First-principles data

formula; space group; case; method; remark; result
Hg3ZnMg2Sr2Si4; P1; -; PET-OMAD-S (machine-learned potential); doubtful; "G_Hill 24.72 GPa; polycrystalline Young's modulus (Hill) 64.47 GPa; largest normal-mode wavenumber at the simulation cell's Brillouin-zone center 345.5 1/cm; energy measured from that of the Cm ordering with an unlike-pair fraction of 39% -3.097 meV atom⁻¹; VRH Poisson's ratio 0.304; polycrystalline longitudinal sound velocity 3.686 km/s"
NiCrHf2; P4/mmm; using the Hf2CrPt cell parameters; SevenNet-0 (machine-learned potential); doubtful: it relaxed to a cell whose proportions differ from the given one's by over 8%; "G_Hill 31.04 GPa; polycrystalline Young's modulus (Hill) 85.66 GPa; C11 184.0 GPa; C12 83.95 GPa; C13 89.14 GPa; C33 176.1 GPa"
ZnFe6Si; R-3m; -; PET-OMat-S (machine-learned potential); -; "G_Hill 57.59 GPa; polycrystalline Young's modulus (Hill) 146.4 GPa; C11 240.8 GPa; C12 50.29 GPa; C13 18.09 GPa; C33 305.7 GPa"
Al5Cu2NiPt2; Cm; -; MACE-MPA-0 (machine-learned potential); -; "G_Hill 64.01 GPa; polycrystalline Young's modulus (Hill) 165.8 GPa; VRH Poisson's ratio 0.295; polycrystalline longitudinal sound velocity 5.232 km/s; polycrystalline transverse sound velocity 2.820 km/s; Debye temperature from elastic constants 382.9 K"
Zn3Hg3CdTe7; R3m; -; SevenNet-l3i5 (machine-learned potential); -; "G_Hill 14.37 GPa; polycrystalline Young's modulus (Hill) 38.13 GPa; C11 59.36 GPa; C12 26.44 GPa; C13 22.46 GPa; C33 68.07 GPa"
MnGe4S5; I4; using the MnGe4Se5 cell parameters; PET-OMat-S (machine-learned potential); -; "G_Hill 9.58 GPa; polycrystalline Young's modulus (Hill) 23.30 GPa; C11 33.08 GPa; C12 0.17 GPa; C13 2.08 GPa; C33 51.39 GPa"
BaCsP; P4/nmm; -; r²SCAN; -; "G_Hill 5.53 GPa; polycrystalline Young's modulus (Hill) 14.86 GPa; C11 28.59 GPa; C12 5.01 GPa; C13 11.97 GPa"
Ga2NiRu2; I4mm; -; MACE-MPA-0 (machine-learned potential); -; "G_Hill 69.15 GPa; polycrystalline Young's modulus (Hill) 185.4 GPa; C11 248.9 GPa; C12 153.9 GPa; C13 172.6 GPa; C33 251.2 GPa"
RhIrBa2Sb2F2; P-4m2; -; PET-MAD-S 1.6 (machine-learned potential); -; "G_Hill 23.58 GPa; polycrystalline Young's modulus (Hill) 62.06 GPa; C11 106.8 GPa; C12 35.99 GPa; C13 49.75 GPa; C33 53.20 GPa"
Zn3Be3Se4Te2; P3m1; -; PET-OMAD-S (machine-learned potential); -; "G_Hill 31.63 GPa; polycrystalline Young's modulus (Hill) 81.07 GPa; C11 103.6 GPa; C12 39.00 GPa; C13 35.61 GPa; C33 131.2 GPa"
VTlBa2O6; R-3; -; HSE; doubtful: the cell is unstable against strain in DFT; "G_Hill 69.82 GPa; polycrystalline Young's modulus (Hill) 181.2 GPa; C11 243.3 GPa; C12 102.9 GPa; C13 101.1 GPa; C33 245.0 GPa"
PdTa; Pm-3m; -; EAM (force field); doubtful: the cell is unstable against strain in DFT; "G_Hill 43.31 GPa; polycrystalline Young's modulus (Hill) 121.6 GPa; VRH Poisson's ratio 0.404"